First-principles data

wurtzite gallium nitride in #186, Al dopant on a Ga site next to a missing Ga atom, charge -2, spin 1/2, about C1 symmetry, nucleus: N with 4 Ga at 1.95 to 1.97 Å, 2.97 Å from the atom with the most spin by HSE06 => smallest-magnitude principal value of the ¹⁴N hyperfine tensor 3.07 MHz, ¹⁴N principal hyperfine coupling constant (middle by magnitude) 3.07 MHz, largest-magnitude principal value of the ¹⁴N hyperfine tensor 8.96 MHz, core contribution to A_iso(¹⁴N) -1.82 MHz
gaseous B(iPr)Cl2, name: dichloro(isopropyl)borane by ωB97M-V//ωB97X-D3(BJ) => vertical IP 10.82 eV, adiabatic ionization energy 9.88 eV
Ru(0001) surface with a 1/4 ML p(2×2) oxygen adlayer in hcp hollow sites, F atom (bonded to Ru of the surface; one of 2 alike) of reacted XeF2 (split into Xe (on Ru) and 2 × F (on Ru)), coverage = 0.99/nm2 by PBEsol ΔSCF on r2SCAN+rVV10 geometries (remark: not checked against measurements; other products may be lower) => ΔEB(F 1s) relative to Xe-bonded F in XeF2 gas with the surface's pre-adsorption work function added -3.97 eV
gas-phase dissociative electron attachment e⁻ + nacnac → CH3NCCHC(CH3)NCH3⁻ + CH3, parent molecule: the neutral radical of the N,N'-dimethyl-2,4-pentanediiminato ligand by B2GP-PLYP-D3(BJ)//ωB97X-D3(BJ) (remark: not checked against measurements; spin-contaminated) => thermochemical threshold at 0 K 1.40 eV
amorphous mixed oxide of indium, gallium and zinc in the atomic proportions 5:1:3, O atom (bonded to 3 In; 2.97 Å from the defect) at an O vacancy holding two H (charge 0; as two H on metals; the missing O was bonded to 3 In and 1 Zn; nearest metals In at 1.9 Å, In at 2.5 Å, In at 2.5 Å, Zn at 2.6 Å and In at 3.6 Å) by r2SCAN (remark: not checked against measurements; a learned potential made the glass; with the core hole its sign may differ) => initial-state chemical shift of the O 1s binding energy from its mean in the defect-free film -0.53 eV, O 1s binding energy shift without final-state effects, relative to the same atom in the absence of the defect -0.17 eV
H–I bond breaking in HI* to yield H* and I* on Si-terminated PtSi(011) (crystal axes b < a < c) by harmonic transition-state theory on optB88-vdW//rev-vdW-DF2 (remark: the same calculation in rev-vdW-DF2 missed its lab check on barriers; the saddle is mainly another motion than the bond's breaking) => log10(k1/s⁻¹), forward step, T = 200 °C 11.8, log10(k1/s⁻¹), forward step, T = 300 °C 11.8, log10(k1/s⁻¹), forward step, T = 400 °C 11.7, 300 °C reverse rate constant per site at unit coverages, log10(k/s⁻¹) -3.8, log10 of the reaction probability per gas-surface collision at 300 °C -0.2
gas-phase dissociation W(iPr)Cl5⁻ → W(iPr)Cl4⁻ + Cl by ωB97M-V//ωB97X-D3(BJ) (remark: not checked against measurements; far from the other functionals) => D(0 K) 2.60 eV
diamond cubic Si in Fd-3m, Zn on Si's site next to interstitial Cu, charge +1, spin 1, about C3v symmetry, nucleus: Si with 4 Si at 2.35 Å, 3.83 Å from the atom with the most spin, mean of 3 alike by HSE06 (remark: the ground state is unsure; probably depends on the cell's size; the isotropic part lacks core polarization) => ²⁹Si principal hyperfine coupling constant (smallest in magnitude) -2.33 MHz, intermediate-magnitude principal value of the ²⁹Si hyperfine tensor -2.45 MHz, ²⁹Si HF tensor principal value Aii (largest in magnitude) -9.93 MHz
zircon-type ZrSiO4, Li at an interstitial site by DD-RSH-CAM (remark: a lower state may be missing; a further charge may be stable; this method missed its lab check) => upper limit of the stable charge-state range 1 e, lowest value of q among the stable charge states 0.00 e
Al-doped tetragonal (P42/nmc) Hf0.5Zr0.5O2 with Al on 6.25% of cation sites and compensating vacancies on 1.56% of O sites, 0 GPa, Hf15Zr15Al2O63 quasirandom supercell, single configuration by r2SCAN (remark: not checked against measurements; the tetragonal cell is distorted, and is tetragonal only on average; the cell is held, and may deform if free; the atoms moved further after the cell was relaxed, which leaves some stress) => orientationally averaged ε∞ 4.75
β-phase Si3N4(0001) with surface group densities of 6.0 nm⁻² (NH2) and 6.0 nm⁻² (NH), reaction N-H* + Si(nPr)Cl3 → N-Si(nPr)Cl2* + HCl (first ligand exchange), 1.50 nm² simulation cell by rev-vdW-DF2//r2SCAN+rVV10 (remark: r2SCAN+rVV10 missed its lab check on barriers; other bonds change too) => ΔE‡_rev (adsorbed products) 1.16 eV, overall reaction barrier, maximum energy rise from any state to a subsequent state, including product desorption 0.98 eV
monoclinic HfO2 in P21/c, Mn on Hf's site, net spin 3 μB at charge 0 and 4 μB at charge -1 by DD-r2SCAN => trap level Et − Ev (0/−1) 2.22 eV, trap depth Ec − Et (0/−1) 4.36 eV
MFM capacitor at V = 0 (film: Pca21 Hf0.5Zr0.5O2 (001), both electrodes: W (110)), 8 cation planes thick, ordered alloy, bcc W strained to fit the film, abrupt single-domain model, polarization counted from cubic fluorite, with 1/6 O removed for each outermost cation at its top interface, at the top electrode by RPBE on r2SCAN+rVV10 geometries (remark: the same calculation in r2SCAN+rVV10 missed its lab check; includes any change in the interface's bonding) => switching-induced shift of the electron injection barrier (P away from minus toward the electrode) -0.16 eV
one tungsten atom on an unsupported 1H-phase TaS2 monolayer with one sulfur vacancy on the upper side by rev-vdW-DF2 (remark: not checked against measurements; from below, a trap on the path costs more to leave) => through-sheet diffusion barrier from above, starting at the landing site 1.92 eV, penetration barrier from below, relative to the landing site 1.51 eV
gas-phase dissociative ionization e⁻ + SiMe3(NC4H8) → SiMe2(NC4H8) + CH3⁺ + 2 e⁻, ligand: pyrrolidino by B2GP-PLYP-D3(BJ)//ωB97X-D3(BJ) (remark: not checked against measurements) => thermochemical threshold at 0 K 13.55 eV
boron at the coincidence interface of iridium (111) with silicon-terminated 3C-SiC(111), A = 0.77 nm² per solute, coincidence lattice of 4:3 surface meshes, azimuthal rotation 30°, SiC strained by 1.9% and 1.9% by PBEsol (remark: not checked against measurements; an idealized interface, with no sites tried inside the SiC) => E_seg,min (from a bulk Ir interstitial site, negative if bound) -1.29 eV
orthorhombic Au7Rb3 in #65, DFT-r2SCAN optimised structure, a0 < c0 < b0 by r2SCAN+SOC + Boltzmann transport with a constant mean free path (remark: the same calculation in r2SCAN missed its lab check; a component's sign depends on the scattering that is assumed; so anisotropic that a polycrystal's value can lie far from the mean) => ordinary low-field Hall coefficient RH for B ∥ a at 295 K (negative for electrons) -1.54 ×10⁻¹⁰ m³/C, 295 K ordinary Hall coeff. (low field, B along b, − for electrons, + for holes) -5.65 ×10⁻¹⁰ m³/C, low-field ordinary Hall coefficient RH at 295 K for B ∥ c 5.89 ×10⁻¹⁰ m³/C, ordinary Hall effect (OHE) coefficient averaged over orientations at 295 K (weak field, negative for electrons) -0.434 ×10⁻¹⁰ m³/C
rutile tin dioxide in #136, Si dopant on a Sn site by HSE06 => nearest-neighbour distance dNN of Si (neighbour: O), charge +2 1.71 angstrom, Si off-site displacement, q = +2 0.30 angstrom, nearest-neighbour distance dNN of Si (neighbour: O), charge +1 1.77 angstrom, Si off-site displacement, q = +1 0.18 angstrom
gas-phase reaction TiCl3(NHEt) → TiCl3(NH2) + C2H4 by PBE0-D3(BJ) => imaginary frequency of the transition state (absolute value) 1682 cm^-1, interatomic distance between carbon and hydrogen in the transition state, for the bond that breaks 1.288 angstrom, interatomic distance between nitrogen and carbon in the transition state, for the bond that breaks 2.223 angstrom, TS N-H bond distance (bond being made) 1.522 angstrom
Ta,N-codoped polar orthorhombic HfO2 (Pca2₁) with Ta on 12.5% of cation sites and N on 6.25% of anion sites, 0 GPa, Hf28Ta4O60N4 quasirandom supercell, single configuration by HSE06 on r2SCAN+rVV10 geometries (remark: not checked against measurements) => computed electronic band gap (counting any defect levels) 4.47 eV
gas-phase reaction IrCp(CO)(OH2) → IrCp(OH2) + CO by PBE0-D3(BJ) => Ir-C bond distance to the departing ligand in the reactant complex 1.809 angstrom, total Wiberg-Mayer bond index to the leaving ligand 1.36, relaxed force constant of the breaking bond 484 N/m, Q_Bader(L), L = leaving ligand, reactant geometry -0.33 e, vertical electronic dissociation energy (unrelaxed fragments) 332 kJ mol⁻¹
tetragonal V8N in #136, structure optimized with r2SCAN by HSE06 + Boltzmann transport with a constant mean free path (remark: not checked against measurements) => three-axis-averaged transverse orbital Δρ/ρ(0) at Bℓ = 100 T nm (ℓ the mean free path) 3.6 %, three-axis-averaged transverse orbital Δρ/ρ(0) at Bℓ = 1000 T nm (ℓ the mean free path) 71 %, relative resistivity change from orbital motion in a longitudinal magnetic field, averaged over three axes at Bℓ = 100 T nm 1.4 %, relative resistivity change from orbital motion in a longitudinal magnetic field, averaged over three axes at Bℓ = 1000 T nm 23 %
SiO2 on pseudomorphic Si0.75Ge0.25(001) with the in-plane lattice constant of Si, Si dangling bond (backed by two Si and one Ge, a model of the Pb1 centre) near the interface, 1.0 Å into the Si0.75Ge0.25 from interface 1, total charge 0, reaction: Si• + HCl → Si-Cl + H by RPBE (remark: one path at one site in one model; a route with other bond changes is lower; not checked against measurements) => relative energy of the transition state (zero: separated neutral dangling bond and HCl gas molecule) 2.41 eV
cubic RuAl (ruthenium aluminide) in #221, O at an interstitial site by PBEsol (remark: not checked against measurements) => formation energy above that of the most favorable O site, at the Ru-rich extreme where the formation energy of a native defect falls to zero 0.00 eV, formation energy above that of the most favorable O site, at the Al-rich extreme where the formation energy of a native defect falls to zero 0.00 eV, E_f − E_f,min for O sites at mid-range chemical potentials 0.00 eV